DFT results

- bare NiAl(110) versus methylated amorphous SiO2 (a model of SiOCH), with 2.8 Si-CH3 and 1.4 OH per nm², initial uptake of bis(ethylcyclopentadienyl)ruthenium with no inhibitor, precursor pressure of 10 Pa: transition-state theory on r2SCAN+rVV10 (no better than guessing on published processes) (remark: this method missed its lab check on sticking probabilities; first steps on ideal surfaces, not a film's selectivity; one patch of a glass that a learned potential made; the limits are for a further step that takes 1 s or no time; the slab may have a lower form; this approach missed its lab check on selectivity; uptake on NiAl(110) may be too high; uptake on SiOCH may be too high) lower limit of log10 of the uptake rate on NiAl(110) over that on SiOCH at 150 °C 17.2, log10 of the NiAl(110)/SiOCH uptake rate ratio, upper limit, at 150 °C 21.2